Simulation summary

According to GGA-PBEsol, Ru3ZrSi2 [P-3m1] has a bulk modulus of 249 GPa.
At the GGA-PBEsol level, Sr2MgTeO6 [C2/m] shows a bulk modulus of 130 GPa.
At the EAM (force field) level, Mg4CuAg3Al4 [P2/m] shows a bulk modulus of 81 GPa.
At the GGA-PBEsol level, Ba2HfZrAu4Ga4 [Imm2] shows a bulk modulus of 81 GPa.